DFT results

Task: estimate the r2SCAN+rVV10 result for the band of the antisymmetric Si-N stretch of NH bonded to two Si (mixed with the rock of NH2 bonded to Si; one mode per cell) at the reacting site after the step N-H* + Hf(NEtMe)4 → N-Hf(NEtMe)3* + HNEtMe on β-Si3N4(0001) with 6.0 NH2 and 6.0 NH per nm² (1.5 nm² cell) (remark: such values missed their lab check in r2SCAN+rVV10; the product may have lower forms).
Answer: harmonic frequency ω 930 cm-1